* As dangling bond (back-bonded to two Ga and one In) with added F near the Al2O3/In0.5Ga0.5As(110) interface, 0.6 Å into the In0.5Ga0.5As from interface 1, its upper (110) face against Al2O3: DFT-r2SCAN (remark: one site in one model; one charge is only metastable; a lower structure may be missing; the passivant doesn't stay bonded at the defect; the defect moves or rebonds away from this site; the same calculation in HSE06 missed its lab check) transition level above valence band of In0.5Ga0.5As (0/-1) -0.10 eV, transition level above valence band of In0.5Ga0.5As (0/-2) -0.20 eV, transition level above valence band of In0.5Ga0.5As (-1/-2) -0.31 eV